At the HSE06 hybrid DFT level, Cr₃MnSe₄ (P2/m) shows a net magnetization of 0.12 μB per atom. At the r2SCAN meta-GGA level, TaV₂WO₈ (Cmm2) (remark: not the ground state) shows a net magnetization of 0.42 μB per atom.